Compound, Symmetry, System, Functional, Remark, Result
amorphous ZnSnO3, -, "reaction Sn-O + HF → Sn-F + H-O of one molecule with one Sn-O bond, at one 2.08 Å bond picked as typical, with the attacked Sn bonded to 6 O, and the leaving O to 2 Zn and 2 Sn at angles of 100°, 102° and 129° to the bond", r2SCAN+rVV10, this method missed its lab check on reaction energies; a learned potential made the glass; other bonds change too; the search is unsure in glasses with a metal; the molecule falls apart with no barrier; the attacked bond doesn't fully break; includes a lasting rearrangement of the glass, "energy of reaction from the separated gas molecule and glass, negative when energetically favored -0.35 eV"
4H-CSi, "P6₃mc, #186", "carbon-on-silicon antisite defect complexed with magnesium at the silicon position, polytype 4H, total charge Q = +1, local symmetry Cs", RPBE at r2SCAN's lattice, the ground state's spin is unsure, shortest C–C bond length at the defect 1.434 angstrom
Se on Si's site near the interface of SiO2 on Si(001), -, 3.7 Å into the Si from interface 1, DFT-r2SCAN, one site in one model; the same calculation in HSE06 missed its lab check, thermodynamic charge-state transition energy (+2/+1) from the top of the silicon valence band 0.03 eV; thermodynamic charge-state transition energy (+1/0) from the top of the silicon valence band 0.65 eV
m-HfO₂, -, "barium at the hafnium position complexed with fluorine at the oxygen position, 3-coordinate O site, mean O–Hf bond length 2.08 Å, spin-only moments 1 μB (charge +2) and 0 μB (charge +1)", HISS, such values missed their lab check, "energy released on relaxing charge state +2 from the equilibrium geometry of charge state +1 to its own 1.34 eV; Huang–Rhys factor in charge state +2, starting from the geometry of charge state +1 45; effective phonon energy at charge +2, +2/+1 configuration coordinate 26 meV; energy released on relaxing charge state +1 from the equilibrium geometry of charge state +2 to its own 1.60 eV; Huang–Rhys factor in charge state +1, starting from the geometry of charge state +2 49; effective phonon energy at charge +1, +2/+1 configuration coordinate 29 meV"
otherwise H-covered Si(001)-2×1 with rebonded SB steps, -, "reaction Cl* + H* → HCl(g) (recombinative desorption) at the two atoms of the upper terrace's last dimer (Ge-Cl and Ge-H), 4.73 nm² cell", HSE06-D3(BJ)//r2SCAN+rVV10 with a CCSD(T) cluster correction, not checked against measurements, reaction energy with products at infinite separation 2.08 eV
InP, -, "nitrogen at the phosphorus position complexed with a phosphorus-on-indium antisite defect, charge +1, spin 1/2, about C3v symmetry, nucleus: P with 1 P at 2.26 Å and 3 In at 2.61 to 2.65 Å, 4.57 Å from the atom with the most spin, mean of 3 alike", DD-PBE0 on HSE06 geometries, this charge is never the stable one; the isotropic part lacks core polarization, isotropic hfcc a(³¹P) 6.59 MHz; b(³¹P) (A∥ = a + 2b) 5.16 MHz
amorphous SiO₂ surface with 1.4 free OH/nm², -, "etch step (*O)3SiF + HF(g) + H2O(g) → (*O)2SiF2 + *OH + H2O(g) (HF breaking the Si-O back bond, with H2O as the proton's relay), attack on the 1.65 Å bond of the Si with pre-reaction bonds to F (1.58 Å) and O (1.63, 1.63, 1.65 Å), in a cell of 1.45 nm²", r2SCAN+rVV10, "one patch of a glass that a learned potential made; one site of one small amorphous model; other bonds change too; the surface is metastable, as it has a lower form", "zero-point vibrational energy (ZPVE) correction to the reaction energy, with reactants and products at infinite separation 0.12 eV"
amorphous In-Zn oxide (In:Zn = 5:1), -, "In atom (bonded to 5 O at 2.08 to 2.21 Å), defect-free, quenched sample 6", DFT-r2SCAN, "such values missed their lab check, which had only other elements; a learned potential made the glass", ¹¹⁵In nuclear quadrupole coupling constant (C_Q) 216 MHz; EFG asymmetry parameter η 0.67